First-principles data

According to r2SCAN+U+rVV10, Mn2AgKBr6 (C2/c) has a field gradient Vzz (K) of -1.16 ×10²¹ V/m², a field gradient's asymmetry (K) of 0.36, a quadrupole coupling size (K) of 1.70 MHz, a highest NQR line (K) of 0.865 MHz, a field gradient Vzz (Ag) of -9.37 ×10²¹ V/m² and a field gradient's asymmetry (Ag) of 0.15.

At the r2SCAN meta-GGA level, Sc8CP3S3 (R-3m) shows a field gradient Vzz (C) of 0.12 ×10²¹ V/m², a field gradient's asymmetry (C) of 0.00, a field gradient Vzz (P) of 0.73 ×10²¹ V/m², a field gradient's asymmetry (P) of 0.13, a field gradient Vzz (S) of 0.79 ×10²¹ V/m² and a field gradient's asymmetry (S) of 0.14.

At the r2SCAN meta-GGA level, IrRhLa2Ge2 (Pmc21) shows a field gradient Vzz (Rh) of 11.4 ×10²¹ V/m² and a field gradient's asymmetry (Rh) of 0.07.

At the r2SCAN meta-GGA level, InNi2Ac2 (Cmmm) shows a field gradient Vzz (Ac) of -8.57 ×10²¹ V/m², a field gradient's asymmetry (Ac) of 0.51, a field gradient Vzz (Ni) of 4.61 ×10²¹ V/m², a field gradient's asymmetry (Ni) of 0.01, a quadrupole coupling size (Ni) of 18.1 MHz and a highest NQR line (Ni) of 9.03 MHz.

According to r2SCAN meta-GGA, RhNi2V (Pmmn) has a field gradient Vzz (V) of 1.61 ×10²¹ V/m², a field gradient's asymmetry (V) of 0.56, a quadrupole coupling size (V) of 2.03 MHz, a highest NQR line (V) of 0.420 MHz, a field gradient Vzz (Ni) of -0.36 ×10²¹ V/m² and a field gradient's asymmetry (Ni) of 0.34.

According to r2SCAN meta-GGA, double perovskite NbDyBa2O6 has a field gradient Vzz (Ba) of 0.00 ×10²¹ V/m², a field gradient Vzz (Dy) of 0.00 ×10²¹ V/m², a field gradient Vzz (Nb) of 0.00 ×10²¹ V/m², a field gradient Vzz (O) of -1.27 ×10²¹ V/m², a field gradient's asymmetry (O) of 0.00 and a quadrupole coupling size (O) of 0.786 MHz.

At the r2SCAN meta-GGA level, Ta2ScS4 (Imm2) shows a field gradient Vzz (Sc) of -2.11 ×10²¹ V/m², a field gradient's asymmetry (Sc) of 0.57, a quadrupole coupling size (Sc) of 11.2 MHz, a highest NQR line (Sc) of 2.32 MHz, a field gradient Vzz (Ta) of -9.46 ×10²¹ V/m² and a field gradient's asymmetry (Ta) of 0.41.

According to r2SCAN+rVV10, SnInCdBr5 (C2/c) has a field gradient Vzz (Sn) of -5.99 ×10²¹ V/m² and a field gradient's asymmetry (Sn) of 0.08.

According to r2SCAN meta-GGA, Au2RhIn (P4/mmm) has a field gradient Vzz (Rh) of -5.83 ×10²¹ V/m², a field gradient's asymmetry (Rh) of 0.02, a field gradient Vzz (In) of 8.13 ×10²¹ V/m², a field gradient's asymmetry (In) of 0.00, a quadrupole coupling size (In) of 152 MHz and a highest NQR line (In) of 25.3 MHz.

At the r2SCAN meta-GGA level, Ru5Ti2SiB2 (P4/mbm) shows a field gradient Vzz (Ti) of -2.15 ×10²¹ V/m², a field gradient's asymmetry (Ti) of 0.92, a quadrupole coupling size (Ti) of 12.9 MHz, a highest NQR line (Ti) of 2.51 MHz, a field gradient Vzz (Si) of 2.60 ×10²¹ V/m² and a field gradient's asymmetry (Si) of 0.00.

According to r2SCAN+rVV10, Ag2YLaSb4 (P4mm) has a field gradient Vzz (La) of 4.11 ×10²¹ V/m², a field gradient's asymmetry (La) of 0.00, a quadrupole coupling size (La) of 20.5 MHz, a highest NQR line (La) of 4.39 MHz, a field gradient Vzz (Y) of 1.35 ×10²¹ V/m² and a field gradient's asymmetry (Y) of 0.00.

At the r2SCAN meta-GGA level, ScBa3B9O18 (P63/m) shows a field gradient Vzz (Sc) of -1.77 ×10²¹ V/m², a field gradient's asymmetry (Sc) of 0.00, a quadrupole coupling size (Sc) of 9.39 MHz and a highest NQR line (Sc) of 2.01 MHz.